First-principles data

formula & space group & method & result \\
\hline
La$_{2}$Mg$_{3}$In$_{4}$ & #64 & DFT (r2SCAN) & calculated band gap 0.0 eV \\
NiSnTaO$_{6}$ & #102 & r2SCAN+U & electron effective mass 3.50 electron masses \\
K$_{3}$HPo & #221 & r2SCAN+rVV10 & nearest neighbours (K–H) 2.69 Å; nearest neighbours (K–Po) 3.80 Å \\
NiV2(NH3)2O6 & Pnma & r2SCAN+U shifted to the HSE06 gap & refractive index at long wavelengths 1.89; electronic permittivity 3.59; refractive index at 589 nm 1.96; birefringence at long wavelengths 0.196; birefringence at 589 nm 0.216; Abbe number 17 \\
La$_{3}$ScS$_{6}$ & #148 & r2SCAN+rVV10 & mean Bader charge (La) 1.95 e; mean Bader charge (Sc) 1.90 e; mean Bader charge (S) -1.29 e \\
AuGa & #140 & DFT (r2SCAN) & states at the Fermi level per eV per atom of its element (Au 5d) 0.043; states at the Fermi level per eV per atom of its element (Ga 4s) 0.033; states at the Fermi level per eV per atom of its element (Ga 4p) 0.26 \\
Mg$_{2}$PdO$_{4}$ & #74 & DFT (r2SCAN) & bulk over shear modulus 2.40; longitudinal sound speed 7.07 km/s; transverse sound speed 3.66 km/s; mean sound speed 4.10 km/s; Debye temperature 550 K; minimum lattice thermal conductivity 1.6 W/(m K) \\
La$_{2}$AgIn$_{2}$ & #12 & DFT (r2SCAN) & volume 29 Å³ per atom \\
AgIn$_{2}$ & #65 & DFT (r2SCAN) & resistivity times mean free path along worst axis 11.4 ×10⁻¹⁶ Ω m² \\
GaLaBa$_{2}$S$_{5}$ & P-1 & r2SCAN+rVV10 & elastic constant (C24) 1.2 GPa; elastic constant (C25) -1.0 GPa; elastic constant (C26) 2.4 GPa; elastic constant (C34) 3.1 GPa; elastic constant (C35) 1.1 GPa; elastic constant (C36) 4.6 GPa \\
Ba$_{2}$ZnBiAs & #11 & r2SCAN+rVV10 & electrons per atom (filled shells, Ba 5p) 6.0; band centre from the valence band top (filled shells, Ba 5p) -13.66 eV; electrons per atom (filled shells, Zn 3d) 10; band centre from the valence band top (filled shells, Zn 3d) -7.36 eV; electrons per atom (filled shells, Bi 6s) 1.9; band centre from the valence band top (filled shells, Bi 6s) -10.50 eV \\
natisite-type Na$_{2}$TiGeO$_{5}$ & - & DFT (r2SCAN) & electron density of states mass 7.3 m_e; effective density of conduction states at 300 K 5e+20 per cm³; distance to the next conduction band 0.00 eV; hole mass 2.8 m_e; hole density of states mass 4.8 m_e; effective density of valence states at 300 K 2.6e+20 per cm³ \\
CsRhUSe$_{3}$ & #63 & r2SCAN+rVV10 & largest spin moment within a sphere 1.61 μB; best other order less best altermagnet -14 meV per magnetic atom \\
Sc$_{3}$Zn$_{2}$Si$_{3}$ & #63 & DFT (r2SCAN) & resistivity times mean free path along worst axis 27.2 ×10⁻¹⁶ Ω m² \\
Cs2CuPS4 & Fddd & r2SCAN+rVV10 & quadrupole coupling size (S) 30.1 MHz; highest NQR line (S) 15.2 MHz \\
ZrZn$_{2}$Ge$_{2}$ & #63 & DFT (r2SCAN) & permittivity at 633 nm (ε1) 4.8; permittivity at 633 nm (ε2) 33 \\
LiCaOCl & #186 & DFT (r2SCAN) & electron density of states mass 0.47 m_e; effective density of conduction states at 300 K 8e+18 per cm³; distance to the next conduction band 0.98 eV; hole mass 8.3 m_e; hole density of states mass 21 m_e; effective density of valence states at 300 K 2.5e+21 per cm³ \\
Sr2In3Ga & Cm & DFT (r2SCAN) & absorption of a small sphere in water (400 to 700 nm) 11 μm²/μm³; absorption of a small sphere in water (700 to 1350 nm) 3.9 μm²/μm³ \\
Sr$_{2}$Zn$_{4}$GaSi$_{3}$ & #115 & DFT (r2SCAN) & absorption of a small sphere in water (400 to 700 nm) 9.9 μm²/μm³; absorption of a small sphere in water (700 to 1350 nm) 7.5 μm²/μm³ \\
RbKV$_{2}$O$_{6}$ & #15 & DFT (r2SCAN) & hole mass (along a) 9.9 m_e; hole mass (along b) 16 m_e \\
YOsPO & #129 & DFT (r2SCAN) & reflectance (450 nm) 37 %; reflectance (550 nm) 43 %; reflectance (633 nm) 40 %; reflectance (650 nm) 39 % \\
AuInTe2 & P-1 & hybrid DFT (HSE06) & calculated band gap 0.7 eV \\
Gd$_{2}$GeWO$_{8}$ & #82 & DFT (r2SCAN) & electron mass (in the ab plane) 1.9 m_e \\
LaCu$_{4}$Sb$_{3}$ & #123 & DFT (r2SCAN) & mean interband ε2 from 800 to 2500 nm 25 \\